* hexagonal zinc germanium dinitride (space group #187): LDA density of states within about 0.2 eV of the Fermi level 0.364 states/eV per atom, mean Fermi velocity 3.289 10⁵ m/s